Calculated properties

Q: What does HSE06 on r²SCAN geometries give for an O atom (bonded to 2 In and 1 Ga; 3.02 Å from the defect) at an O vacancy (charge +2; the missing O was bonded to 4 In; nearest metals In at 2.3 Å, In at 2.4 Å, In at 2.6 Å, In at 2.7 Å and Ga at 3.3 Å) in amorphous 3:2:1 indium-gallium-zinc oxide (remark: such values missed their lab check; a learned potential made the glass; the structure isn't a minimum in HSE06)?
A: The quadrupole coupling C_Q of ¹⁷O is 5.39 MHz.

Q: What does HSE06 give for the F(O)–P(Si) center in zircon-type HfSiO4 (charge +1, spin 1/2, about Cs symmetry, nucleus: F with 2 Hf at 2.08 to 2.22 Å and 1 O at 2.38 Å, part of the defect, 2.62 Å from the atom with the most spin) (remark: this charge is never the stable one; in a test radical the isotropic part was over 25% off the all-electron value)?
A: The principal ¹⁹F hyperfine value (smallest in size) is -1.79 MHz, the principal ¹⁹F hyperfine value (middle in size) is -1.94 MHz, the principal ¹⁹F hyperfine value (largest in size) is 4.44 MHz and the core-polarization part of the isotropic ¹⁹F hyperfine coupling is -0.11 MHz.

Q: What does transition-state theory on HSE06-D3(BJ)//r²SCAN+rVV10 with a ωB97M-V cluster correction give for the etch step (*Si)3Si(OCH3) + HF(g) → (*Si)2SiF(OCH3) + *SiH (HF breaking the Si-Si back bond) on Si(111), with one H on each top Si atom (1.15 nm² cell) (remark: r2SCAN+rVV10 missed its lab check on barriers)?
A: The log10 of the rate of crossing the barrier in s⁻¹ (from the gas at 1 Torr, per free site, 25 °C) is -25.1, the log10 of the rate of crossing the barrier in s⁻¹ (from the gas at 1 Torr, per free site, 250 °C) is -13.1, the log10 of the rate of crossing the barrier in s⁻¹ (from the gas at 1 Torr, per free site, 600 °C) is -6.6, the log10 of the rate constant of crossing the barrier in s⁻¹ (from the adsorbed state, 25 °C) is -21.4, the log10 of the rate constant of crossing the barrier in s⁻¹ (from the adsorbed state, 250 °C) is -6.8 and the log10 of the rate constant of crossing the barrier in s⁻¹ (from the adsorbed state, 600 °C) is 0.9.

Task: estimate the rev-vdW-DF2 result for the reaction SiH3CH3* → SiH2CH3* + H* on Si-terminated CoSi2(111) precovered with 2.7 Me-amd per nm² (1.49 nm² cell, Me-amd: N,N'-dimethylacetamidinate) (remark: this method missed its lab check on clean surfaces' barriers; the layer rearranges into a lower form than its reference; the layer has a lower arrangement that the search missed; counts from the reactant's rearranged layer; the top may be too high, as its layer is in a higher form than the reactant's).
Answer: activation barrier from the adsorbed reactant 0.90 eV

Task: estimate the rev-vdW-DF2 result for the band of the wag of NH2 bonded to Ga (4 modes per cell) at the reacting site before the step N-H* + HfCl4 → N-HfCl3* + HCl on NH2/H-terminated GaN(10-10) (one NH2 on each surface Ga, one H on each surface N) (1.0 nm² cell).
Answer: harmonic wavenumber (intensity-weighted mean) 704 cm-1

Q: What does r²SCAN on r²SCAN+rVV10 geometries give for a free-standing (0001) film of 6 cation layers cut from hexagonal (P-3m1) La2O3 (indexed on a 3.9 × 3.9 × 6.1 Å cell, 2×2 cell, bare, doped with 1 Y for La per 53 Å² cell, dopants in the second cation layer) (remark: the same calculation in r2SCAN+rVV10 missed its lab check)?
A: The segregation energy from the film's middle (negative if favorable) is -0.111 eV per Y.

Q: What does ωB97M-V/C-PCM//B3LYP-D4 with no outer waters and a literature proton hydration energy give for the acid dissociation [Ca(C3H2O4)(H2O)7] ⇌ [Ca(C3H2O4)(OH)(H2O)5]⁻ + H2O + H⁺ in aqueous solution (ligand, in any protonation state: malonate) (remark: the same calculation in ωB97M-V/SMD missed its lab check)?
A: The pKa at 25 °C is 15.6.

Task: estimate the RPBE//r²SCAN+rVV10 result for the etch step (*O)3Si(CH3) + HCl(g) → (*O)3SiCl + CH4(g) (HCl replacing CH3) on low-cristobalite SiO2(101) carrying 4.9 single silanol (≡Si–OH) sites per nm² (1.63 nm² cell) (remark: r2SCAN+rVV10 missed its lab check on barriers).
Answer: activation barrier (from the adsorbed state) 2.21 eV

Task: estimate the ωB97M-V/SMD//B3LYP-D4 result for the intermediate in the aqueous cleavage of the Al-N bond of AlCl2(H2O)-NHAl(OH)2(H2O) (a cluster model of AlN) by H3PO4 (3 further explicit waters, etchant at 1 mol/L, a path on which the metal first binds the new group; at this point: with the bond whole and a new group other than water on the metal).
Answer: Al-N Wiberg bond order (bond to the leaving group) 0.41, intrinsic atomic orbital charge on the central Al 1.18 e and intrinsic atomic orbital charge on the leaving N -1.04 e

Task: estimate the RPBE on rescaled r²SCAN geometries result for interstitial boron (B(i)) diffusion in orthorhombic Ni2Si [Pnma] (remark: not checked against measurements; reaching this path from the most stable site may cost more).
Answer: migration barrier for diffusion along [010] (without zero-point energy) 0.39 eV and migration barrier for diffusion along [010] (with zero-point energy from r2SCAN) 0.36 eV

Q: What does GGA-PBEsol give for B diffusion along the coherent interface of W(001) with TiN(001) (matched at 1:1 surface cells, rotated by 0°, TiN strained by 5.9% and 5.9%) (remark: the same calculation in r2SCAN missed its lab check; an idealized interface)?
A: The energy of the substitutional B above the most stable state of B there is 1.86 eV and the energy of the interstitial B above the most stable state of B there is 0.00 eV.

Task: estimate the RPBE on rescaled rev-vdW-DF2 geometries result for Ir_W in W(100) (site depth 3.1 Å) (remark: the same calculation in rev-vdW-DF2 missed its lab check on pure metals).
Answer: substitution energy (Ir taken from solid Ir, W returned to solid W) 0.91 eV and segregation energy (from the like site 4.6 Å deep, negative if this site is favored) 0.41 eV

Q: What does HISS + one-dimensional multiphonon theory with HSE06 coupling give for the Si(Al)–H(i) center in alpha-Al2O3 [R-3c] (net spin 1 μB at charge -1 and 0 μB at charge -2, in a metastable form at charge -2) (remark: such values missed their lab check badly, and real capture can be far faster)?
A: The direct multiphonon capture cross-section at 300 K (electron capture at charge -1) is 2.4e-16 cm².

Task: estimate the ωB97X-D3(BJ) result for an intermediate of the gas-phase ligand exchange ScCp3 + AlCl3 → ScCp2Cl + AlCpCl2 (singlet, with both the old and the new bonds).
Answer: entropy at 298 K and 1 bar relative to the separated reactants -172.6 J/(mol K) and total Hirshfeld charge on the first reactant's atoms 0.21 e

Task: estimate the result of a mean-field microkinetic model on rev-vdW-DF2 (worse than guessing on published processes) for the thermal MoSi2 ALD cycle MoOCl4/purge/SiH3Cl/purge on Si-terminated hex-MoSi2(10-11) (doses: 10 Pa for 2 s then 100 Pa for 10 s, with 5 s purges) (remark: this model missed its lab check; some by-products' volatility is assumed; whether it grows is reversed if a metal atom can join or leave the film with one halogen; saturation is unsure, as dense layers rebuild the surface; no growth of MoSi2; that may be false, as this functional puts deposition too far uphill; the amount may depend on the film's assumed reach; not yet steady).
Answer: net Mo growth per cycle (200 °C) 0.00 atoms/nm² and net Si growth per cycle (200 °C) 0.00 atoms/nm²

Task: estimate the RPBE//r²SCAN+rVV10 result for the etch step (*GeH)(*Si)2Si(OH) + HF(g) → (*GeH)(*Si)2SiF + H2O(g) (HF replacing OH) on Si0.5Ge0.5(100) fully covered by OH–Si–Ge–H dimers, with the adsorbates on alternating sides of the row (at the Si that starts bonded to O at 1.66, Si at 2.35, Si at 2.36 and Ge at 2.47 Å, whose 1.66 Å bond breaks, 1.22 nm² cell) (remark: not checked against measurements; one random arrangement of the alloy).
Answer: adsorption energy before reaction (negative if bound) -0.34 eV, reaction energy (from the separated reactants to the separated products) -0.45 eV, reaction energy (from the separated reactants to the adsorbed products, before desorption) -0.42 eV and desorption energy of the gaseous product -0.03 eV

Task: estimate the r²SCAN result for (Ba, Ta) co-doped monoclinic HfO2 (P21/c) with 6.25% Ba and 12.5% Ta on the cation sites (stress-free, one quasi-random Hf26Ta4Ba2O64 cell) (remark: not checked against measurements).
Answer: mean optical permittivity 4.59

Task: estimate the r²SCAN+rVV10//rev-vdW-DF2 result for the reaction Ru(PhEt)(chd)* → Ru(chd)* + PhEt* on Ru(10-15) precovered with 5.9 CO per nm² (1.69 nm² cell, PhEt: ethylbenzene, chd: 1,3-cyclohexadiene) (remark: the same calculation in rev-vdW-DF2 missed its lab check on clean surfaces' barriers).
Answer: energy of the transition state relative to the gas-phase reactant -5.36 eV

Q: What does r²SCAN give for the N(C)–Va(C) center in cubic diamond (C) (net spin 1 μB at charge 0 and 2 μB at charge -1) (remark: may be a broken-symmetry spin state; this method missed its lab check)?
A: The transition level above valence band (0/-1) is 2.13 eV and the transition level below conduction band (0/-1) is 2.23 eV.

Task: estimate the RPBE result for diffusion of the interstitial N along the coincidence interface of Al3Sc(111) with Ti(0001) (matched at 1:4 surface cells, rotated by 0°, Ti strained by -1.6% and -1.6%) (remark: the same calculation in r2SCAN missed its lab check; an idealized interface; the defect probably lies lower away from the interface).
Answer: segregation energy from the same defect in bulk Al3Sc (negative if bound) -1.51 eV

Q: What does LAK on r²SCAN geometries give for an O atom (neighbours Ga at 1.83 Å (which has 3 O), Ga at 1.85 Å (5 O), Ga at 1.89 Å (5 O); 2.56 Å from the defect) at an O vacancy holding two H (charge 0; as two H on metals; the missing O was bonded to 2 Ga and 1 Zn; nearest metals Zn at 1.7 Å, Ga at 1.9 Å, Ga at 2.1 Å, Ga at 3.1 Å and Zn at 3.3 Å) in amorphous 1:2:1 indium-gallium-zinc oxide (remark: such values missed their lab check; a learned potential made the glass)?
A: The quadrupole coupling C_Q of ¹⁷O is 4.52 MHz and the field-gradient asymmetry η is 0.39.

Task: estimate the r²SCAN+rVV10 result for a lone Zn ad-atom on Ir(100).
Answer: distance to the nearest Ir atom (at its lowest site) 2.55 Å, height above the clean surface's outermost atom (at its lowest site) 1.66 Å, Bader charge (at its lowest site) 0.47 e and magnitude of its Hirshfeld spin moment (at its lowest site) 0.00 μB

Task: estimate the r²SCAN result for tetragonal (P42/nmc) HfO2 with Sr on 3.12% of the cation sites and Ta on 6.25% of the cation sites (stress-free, one quasi-random Hf29Ta2SrO64 cell) (remark: not checked against measurements; the tetragonal cell is distorted, and is tetragonal only on average).
Answer: mean optical permittivity 4.77

Q: What does optB88-vdW//rev-vdW-DF2 give for the reaction Cu(CH3CH(CH2)CH3)* + H* → Cu* + CH3CH(CH3)CH3* on Al/Cu-terminated θ-CuAl2(101) (remark: the same calculation in rev-vdW-DF2 missed its lab check; a bond is so stretched that an adsorbate may be little more than its pieces; the barrier may be far too high, as the path may not begin at the reactant's lowest pose; the path may not begin at the reactant's pose)?
A: The activation barrier from the separately adsorbed reactants is 1.00 eV.

Q: What does rev-vdW-DF2 give for an ordered monolayer of the phosphonic acid C2H7O3P (R-PO(OH)2 → RPO3H* + ½ H2, R = ethyl) on clean Ta(110) single-crystal surface (remark: this kind of calculation missed its lab check)?
A: The packing density with the lowest energy per molecule (out of 3.72, 4.35 and 5.21) is 4.35 molecules/nm².

Q: What does PBEsol on HSE06 geometries give for Mn(Sn) in rutile SnO2 [P42/mnm] (charge -1, spin 2, about C2h symmetry, nucleus: Sn with 6 O at 2.01 to 2.09 Å, 3.16 Å from the atom with the most spin, mean of 2 alike) (remark: the isotropic part lacks core polarization)?
A: The isotropic ¹¹⁹Sn hyperfine coupling a is -72.6 MHz and the axial ¹¹⁹Sn hyperfine coupling b (A∥ = a + 2b) is -1.59 MHz.

Task: estimate the PBE0-D3(BJ)/SMD//B3LYP-D4 result for the aqueous cleavage of the Si-O bond of SiF3-OHf(OH)3 (a cluster model of a silicate of Hf) by acid hydrolysis with H3O⁺ (3 further explicit waters, etchant at 1 mol/L, associative path) (remark: this method missed its lab check; includes the metal's uptake of water; the metal may hold too few waters; forms with a further bridge, which can be much lower, were left out).
Answer: Gibbs energy of the reactant complex relative to the separated reactants (25 °C) -38.1 kJ/mol, Gibbs energy of the first transition state relative to the separated reactants (Si-O forms and H transfer, 25 °C) -19.6 kJ/mol, Gibbs energy of the first intermediate relative to the separated reactants (adduct, 25 °C) -28.2 kJ/mol, Gibbs energy of the second transition state relative to the separated reactants (2 H transfers, 25 °C) 9.3 kJ/mol, Gibbs energy of the second intermediate relative to the separated reactants (adduct, 25 °C) -15.6 kJ/mol and Gibbs energy of the third transition state relative to the separated reactants (Si-O breaks, 25 °C) 1.9 kJ/mol

Q: What does HSE06 on r²SCAN geometries give for a Ga atom (bonded to 4 O; 2.48 Å from the defect) at interstitial H (charge +1; as a hydroxyl; nearest metals Ga at 2.4 Å, Zn at 2.5 Å, Ga at 2.5 Å, Ga at 2.6 Å and Zn at 3.3 Å) in non-crystalline Ga-Zn oxide of metal composition Ga:Zn = 2:1 (remark: such values missed their lab check; a learned potential made the glass; the sign means little, as η is near 1)?
A: The quadrupole coupling C_Q of ⁷¹Ga is -11.3 MHz.

Q: What does r²SCAN give for dissolved Ga in IrSi [Pnma] (rich limits set by the pure elements or spontaneous vacancies, ignoring other compounds) (remark: this method missed its lab check)?
A: The equilibrium activation energy of diffusion by Si vacancies, from its most stable site (Ir-rich) is 3.07 eV and the equilibrium activation energy of diffusion by Si vacancies, from its most stable site (Si-rich) is 5.62 eV.

Task: estimate the HISS + one-dimensional multiphonon theory with HSE06 coupling result for the Va(Hf)–H(i) center in baddeleyite-type HfO2 (net spin 0 μB at charge -1 and 1 μB at charge -2, in a metastable form at charge -2) (remark: a lower electronic state was found; one charge is never the lowest (negative U); one vibration describes it poorly; from an extrapolated curve; such values missed their lab check badly, and real capture can be far faster).
Answer: direct multiphonon capture cross-section at 300 K (electron capture at charge -1) 7.5e-20 cm²

Q: What does r²SCAN on HSE06 geometries give for Zr(Mg) in cubic MgO [Fm-3m] (charge 0, spin 1, about D4h symmetry, nucleus: O with 6 Mg at 2.09 to 2.11 Å, 4.71 Å from the atom with the most spin, mean of 8 alike)?
A: The quadrupole coupling eQVzz/h of ¹⁷O is 0.19 MHz and the net spin on the atom (in its Voronoi cell) is 0.001 electrons.

Q: What does r²SCAN ΔSCF give for an In atom (with a share of the trapped electrons; neighbours O at 2.14, 2.23, 2.42 and 2.47 Å; nearest metal Zn at 2.71 Å; 4.24 Å from the defect) at interstitial H (charge -1; as a hydroxyl; nearest metals Ga at 2.4 Å, Zn at 2.5 Å, Ga at 2.8 Å, In at 2.8 Å and Zn at 3.0 Å) in amorphous In-Ga-Zn oxide (In:Ga:Zn = 1:4:1) (remark: not checked against measurements; a learned potential made the glass; metals trap two of the electrons, and in HSE06 such forms are almost never as stable as charge +1; without the cell's charged background, about 0.2 eV higher per unit of positive charge)?
A: The core-level In 3d binding-energy shift (relative to its element's mean in the defect-free film) is -0.68 eV.